orthorhombic Sr2IrPtCN (space group F222, no. 22); r2SCAN+SOC (remark: doubtful: the cell and its end members may not have kept one structure); energy of mixing from Sr2IrPtN2 and Sr2IrPtC2 in the Pmmm structure -52.03 meV/atom